Simulation summary

wurtzite SiC, +1.5% shear strain between [1-100] and [0001]
functional: PET-OMAD-S (machine-learned potential)
orientation-averaged phonon thermal conductivity at 300 K: 479.2 W/m-K
phonon thermal conductivity perpendicular to the c-axis at 300 K: 509.7 W/m-K
κph ∥ c at 300 K: 418.2 W/m-K
mean phonon thermal conductivity κph at 300 K, excluding phonon-isotope scattering: 539.7 W/m-K
experimental value: SiC (4H, P63mc): thermal conductivity 4.9 W/(cm K) (very high purity, lightly n-type); unstrained SiC (4H, P63mc): thermal conductivity 345 W/(m K) (single crystal, along c, 300 K, semi-insulating); unstrained SiC (α, P63mc): thermal conductivity 490 W/(m K) (in the basal plane)

wurtzite BeTe [P6₃mc, no. 186]
functional: PET-MAD-S 1.6 (machine-learned potential)
orientation-averaged phonon thermal conductivity at 300 K: 52.80 W/m-K
phonon thermal conductivity perpendicular to the c-axis at 300 K: 52.72 W/m-K
κph ∥ c at 300 K: 52.97 W/m-K
mean phonon thermal conductivity κph at 300 K, excluding phonon-isotope scattering: 83.66 W/m-K

Hg₅SeTe₄ [Imm2, no. 44]
functional: r²SCAN
remark: doubtful
orientation-averaged phonon thermal conductivity at 300 K: 0.574 W/m-K
mean phonon thermal conductivity κph at 300 K, excluding phonon-isotope scattering: 0.574 W/m-K
experimental value: HgTe0.8Se0.2 (alloy, zincblende, F-43m): thermal conductivity 0.66 W/(m K) (polycrystal, 293 K, lattice part)

AgAlO2 [P63/mmc]
functional: PET-OMat-S+D3(BJ) (machine-learned potential)
orientation-averaged phonon thermal conductivity at 300 K: 43.35 W/m-K
phonon thermal conductivity perpendicular to the c-axis at 300 K: 47.05 W/m-K
κph ∥ c at 300 K: 35.96 W/m-K
mean phonon thermal conductivity κph at 300 K, excluding phonon-isotope scattering: 44.00 W/m-K

YAlN₂ [P3m1, no. 156], -1.5% biaxial strain in the (10-10) plane
functional: PET-OMAD-S (machine-learned potential)
orientation-averaged phonon thermal conductivity at 300 K: 19.80 W/m-K
phonon thermal conductivity perpendicular to the c-axis at 300 K: 21.08 W/m-K
κph ∥ c at 300 K: 17.25 W/m-K
mean phonon thermal conductivity κph at 300 K, excluding phonon-isotope scattering: 19.81 W/m-K

TiGeO₄ [Cmmm, no. 65], at 15 GPa
functional: PET-OMat-S (machine-learned potential)
orientation-averaged phonon thermal conductivity at 300 K: 26.75 W/m-K
mean phonon thermal conductivity κph at 300 K, excluding phonon-isotope scattering: 27.39 W/m-K

zinc-blende BeO, at 2 GPa
functional: GGA-PBEsol
orientation-averaged phonon thermal conductivity at 300 K: 432.8 W/m-K
mean phonon thermal conductivity κph at 300 K, excluding phonon-isotope scattering: 443.3 W/m-K
experimental value: BeO (P63mc) at ambient pressure: thermal conductivity 272 W/(m K) (300 K, 99.5% BeO)

InGa₂P₃ [C2/m, no. 12]
functional: PET-OMAD-S (machine-learned potential)
orientation-averaged phonon thermal conductivity at 300 K: 17.61 W/m-K
mean phonon thermal conductivity κph at 300 K, excluding phonon-isotope scattering: 17.80 W/m-K